Simulation summary

Compound & System & Functional & Remark & Result \\
\hline
clean 2×1-reconstructed Si(001) surface & band of the antisymmetric stretch of H bonded to two Si (one mode per cell) at the reacting site after the step Si2H6(g) → Si2H5* + H* (at the two atoms of one dimer (bare Si and bare Si)), computational cell 2.4 nm² in area & rev-vdW-DF2 & not checked against measurements; the product may have lower forms & infrared intensity I⊥ (per cell, field perpendicular to the surface plane) 84 km/mol \\
amorphous SiO2 with a surface OH density of 4.1 nm⁻² & band of the bend of OH bonded to Si (mixed with the antisymmetric Si-O stretch of O bonded to two Si; the 2nd highest in wavenumber of 3 such; one mode per cell) at the reacting site before the step O-H* + O-SiMe2(NMe2)* → (O)2SiMe2* + HNMe2 (earlier: SiMe2(NMe2)2 binds at O-H and loses NMe2 as HNMe2), computational cell 1.5 nm² in area & DFT-PBEsol & not checked against measurements; one small patch, and a learned potential made the glass; rough, from few k-points & infrared intensity per cell, sum of the two in-plane polarizations 67 km/mol \\